First-principles data

Compound	Case	Functional	Remark	Result
bare NiSi(010), in the setting Pnma, whose b is the shortest axis	surface Ni atom (bonded to 4 Si, and to F of the adsorbate; 0.1 Å above the adsorbate-free surface's top heavy atom) beside intact adsorbed MoF6, coverage 0.89 per nm²	PBEsol ΔSCF on r²SCAN+rVV10 geometries	its lab check passed, but had no case like this; the thin slab distorts; the surface is metastable, as it has a lower form; partly dissociated, with a bond stretched by over 18%; its calibration, in a metal, may not carry over; at best metastable, as a reacted form is lower	Ni 2p3/2 core-electron binding energy (CEBE) from E_F on a scale anchored to one measured line 852.73 eV
clean NiAl(110) slab	surface Ni atom (bonded to 6 Al and 4 Ni, and to C of the adsorbate; 0.1 Å above the adsorbate-free surface's top heavy atom) beside intact adsorbed Co(CO)3(NO), adsorption density 1.08 nm⁻²	r²SCAN ΔSCF on r²SCAN+rVV10 geometries	its lab check passed, but had no case like this	Ni 2p3/2 core-electron binding energy (CEBE) from E_F on a scale anchored to one measured line 853.20 eV; Ni 2p3/2 relative binding energy (substrate line set to zero) 0.32 eV; Ni 2p3/2 XPS shift due to initial-state effects, measured from the substrate's own peak 0.26 eV; final-state (screening) contribution to the Ni 2p3/2 binding energy shift from the substrate line 0.06 eV